isolated system of one neutral sodium atom and one neutral nickel atom, lowest electronic state found, relative to the separate atoms by scalar-relativistic Hartree-Fock (remark: not checked against measurements) -> interaction energy (1 Å apart) 51.66 eV, interaction energy (1.1 Å apart) 32.70 eV, interaction energy (1.2 Å apart) 21.25 eV, interaction energy (1.3 Å apart) 14.38 eV, interaction energy (1.4 Å apart) 10.19 eV, interaction energy (1.5 Å apart) 7.566 eV
diamond cubic Si [Fd-3m], B on Si's site next to N on Si's site, charge -1, C3v symmetry, local vibrational mode: the 2nd highest of 2, 2-fold degenerate by PBEsol at r²SCAN's lattice -> harmonic wavenumber (64-site cell, one k-point) 653 cm-1
a-SiO2 with an OH site density of 4.1 sites/nm², reaction [C4H6O2]H* + RuO4 → [C4H6O2]ORuO2(OH)* at a full inhibitor layer of butanoic acid (bound by nPrCOOH + OH* → C4H7O2* + H2O; 3.4 per nm²), less one molecule per cell,, 1.45 nm² cell, gas at 10 Pa by transition-state theory on optB88-vdW//r²SCAN+rVV10 (remark: not checked against measurements; one patch of a glass that a learned potential made; the slab has a lower form; with estimated vibrations) -> log10 of the net rate per site in s⁻¹, ignoring competing reactions (150 °C) -5.5, log10 of the net rate per site in s⁻¹, ignoring competing reactions (250 °C) -5.1, log10 of the net rate per site in s⁻¹, ignoring competing reactions (350 °C) -6.2
gaseous GeFCl, name: chlorofluorogermylene by PBE0-D3(BJ)//ωB97X-D3(BJ) (remark: not checked against measurements) -> adiabatic ionization energy 10.62 eV, vertical electron affinity 0.95 eV, adiabatic electron affinity 1.17 eV, anion vertical detachment energy 1.37 eV
HfO2 (amorphous, 6.7 surface OH per nm²), reacted ClF3 (split into ClF (with no bond to the surface) and 2 × F (on Hf)), coverage 0.84 per nm² by r²SCAN on r²SCAN+rVV10 geometries (remark: one small patch, and a learned potential made the glass; other products may be lower) -> shift of the vacuum level by the adsorbate (relative to the adsorbate-free surface) 0.84 eV
elementary step Ta(CH3CH(CH2)CH3)F4* → Ta(CH3C(CH2)CH3)F4* + H* over Al3Ta(110) with Al termination by optB88-vdW//rev-vdW-DF2 (remark: the same calculation in rev-vdW-DF2 missed its lab check; the barrier may be too low, as DFT didn't follow the whole path) -> activation barrier from the adsorbed reactant 0.53 eV
gas-phase dissociative electron attachment e⁻ + BH(OEt) → B(OEt)⁻ (as loosely held pieces) + H by PBE0-D3(BJ)//ωB97X-D3(BJ) (remark: not checked against measurements) -> thermochemical threshold energy at 0 K 1.67 eV
hydroxylated m-ZrO2(-111) with 4.5 bridging OH/nm², reaction O-H* + HfCl4 → O-HfCl3* + HCl at a full inhibitor layer of butanal (bound by butanal + H* → C4H9O*; 3.0 per nm²), 1.33 nm² cell by r²SCAN+rVV10 (remark: not checked against measurements; other bonds change too) -> reaction energy (from the separated reactants to the separated products) -2.07 eV